DFT results

| crystal | system | functional | remark | IR band intensity per simulation cell (electric field along the surface normal) [km/mol] |
|---|---|---|---|---|
| (101) surface of α-cristobalite SiO2 with 4.9 Q³ silanols/nm² | band of the torsion of CH3 bonded to N (mixed with the skeletal bend at Hf bonded to three N and O; rock of CH3 bonded to N; 2 modes per cell) at the reacting site after the step Zn-O-H* + Hf(NMe2)4 → Zn-O-Hf(NMe2)3* + HNMe2 (earlier: ZnMe2 binds at O-H and loses Me as CH4, then H2O replaces the grafted group's Me with OH, releasing CH4), cell area 1.6 nm² | r2SCAN+rVV10 | not checked against measurements; the product may have lower forms | 2.3 |